Crystal  Symmetry  Method  Energy of mixing ΔE_mix (reference states: K2HfF6 and K2ZrF6, both in space group C2/c) [meV/atom]
K4HfZrF12  C2  DFT (PBEsol)  0.003